Within harmonic transition-state theory on r2SCAN+rVV10//rev-vdW-DF2, MoO₂(C₂H₄)I(a) → MoO₂I(a) + C₂H₄(a) on the molybdenum (110) surface (remark: the same calculation in rev-vdW-DF2 missed its lab check on barriers; a bond is so stretched that an adsorbate may be little more than its pieces) is found to have a log10(k_rev/s⁻¹) at 300 °C, per site at unit coverages of 2.9.

*SiH₄ → *SiH₃ + *H over Ru(101̄1) was studied in harmonic transition-state theory on optB88-vdW//rev-vdW-DF2 (remark: the same calculation in rev-vdW-DF2 missed its lab check on barriers; a stray imaginary mode, so a lower structure may lie near; it probably has a faster way to split; no saddle was found on the path; further bonds break past the saddle), where its log10(k_rev/s⁻¹) at 300 °C, per site at unit coverages equals 6.3 and its log10 of the reactive sticking coefficient at 300 °C equals 0.0.

Within harmonic transition-state theory on RPBE//rev-vdW-DF2, the reaction Rh(EtCp)(cod)* → Rh(EtCp)* + cod* on Rh(111) (cod: 1,5-cyclooctadiene) (remark: DFT didn't follow the whole path) is found to have a log10(k_rev/s⁻¹) at 300 °C, per site at unit coverages of -7.6 and a log10 of the reactive sticking coefficient at 300 °C of -23.1.

Within harmonic transition-state theory on optB88-vdW//rev-vdW-DF2, SiFI₂(ads) → SiI₂(ads) + F(ads) on hexagonal MoSi₂(101̄1) (Si termination) (remark: the same calculation in rev-vdW-DF2 missed its lab check on barriers; the surface itself rearranges) is found to have a log10(k_rev/s⁻¹) at 300 °C, per site at unit coverages of 4.1.

SiCl₂I₂* dissociation to SiClI₂* and Cl* on C54-phase TiSi₂(131) with mixed Si/Ti termination (indexed with a < b < c) was studied in harmonic transition-state theory on rev-vdW-DF2 (remark: this method missed its lab check on barriers; it probably has a faster way to split), where its log10(k_rev/s⁻¹) at 300 °C, per site at unit coverages equals 0.6 and its log10 of the reactive sticking coefficient at 300 °C equals 0.0.

Within harmonic transition-state theory on optB88-vdW//rev-vdW-DF2, dissociation of adsorbed HF into F* and H* on Ir(111) at a F precoverage of 13.6 nm⁻² (in-plane cell area 1.03 nm²) (remark: the same calculation in rev-vdW-DF2 missed its lab check on clean surfaces' barriers; only an estimate, as no saddle converged; may be too fast, as any rise to the separated fragments isn't counted; a reactant or product has no intact minimum) is found to have a log10(k_rev/s⁻¹) at 300 °C, per site at unit coverages of 4.0.

*SiH₂I₂ → *SiH₂I + *I over Cu(111) was studied in harmonic transition-state theory on RPBE//rev-vdW-DF2 (remark: it probably has a faster way to split), where its log10(k_rev/s⁻¹) at 300 °C, per site at unit coverages equals 10.8 and its log10 of the reactive sticking coefficient at 300 °C equals 0.0.

CH₃NH₂* → CH₂NH₂* + H* on the Si-terminated NbSi₂(101̄2) surface was studied in harmonic transition-state theory on RPBE//rev-vdW-DF2, where its log10(k_rev/s⁻¹) at 300 °C, per site at unit coverages equals -0.9 and its log10 of the reactive sticking coefficient at 300 °C equals -14.2.

CH₃CH(CH₃)NCCHNC(CH)CH₃(ads) → CH₃CH(CH₃)NCCHNC(C)CH₃(ads) + H(ads) on CoAl(110) with mixed Al/Co termination was studied in harmonic transition-state theory on RPBE//rev-vdW-DF2, where its log10(k_rev/s⁻¹) at 300 °C, per site at unit coverages equals 5.3.

the reaction CH3C(CH2)NC* → CH2C(CH2)NC* + H* on Ni/Si-terminated NiSi(111) was studied in harmonic transition-state theory on rev-vdW-DF2 (remark: this method missed its lab check on barriers; the barrier may be far too high, as the path may not begin at the reactant's lowest pose), where its log10(k_rev/s⁻¹) at 300 °C, per site at unit coverages equals 2.9.

Within harmonic transition-state theory on r2SCAN+rVV10//rev-vdW-DF2, the AlH₃Cl* → AlH₃* + Cl* step on the Al-terminated γ-TiAl(110) slab (remark: the same calculation in rev-vdW-DF2 missed its lab check on barriers; the saddle has no imaginary mode on a rigid slab; the slab's lower magnetic state isn't used) is found to have a log10(k_rev/s⁻¹) at 300 °C, per site at unit coverages of 10.3.

SiIN(C(CH₃)(NCH₃))(CH₃)* → Me-amd* + SiI* on the Co/Si-terminated CoSi(100) surface (Me-amd: N,N'-dimethylacetamidinate) was studied in harmonic transition-state theory on r2SCAN+rVV10//rev-vdW-DF2 (remark: the same calculation in rev-vdW-DF2 missed its lab check on barriers; close to its periodic image, so may depend on the cell's size; the slab's lower magnetic state isn't used), where its log10(k_rev/s⁻¹) at 300 °C, per site at unit coverages equals 6.9.

CH₃C(CH₂)NH₂* dissociation to CH₂C(CH₂)NH₂* and H* on the Mo/N termination of β-Mo₂N(001) was studied in harmonic transition-state theory on optB88-vdW//rev-vdW-DF2 (remark: the same calculation in rev-vdW-DF2 missed its lab check on barriers; the program warned about an electronic state), where its log10(k_rev/s⁻¹) at 300 °C, per site at unit coverages equals 4.9.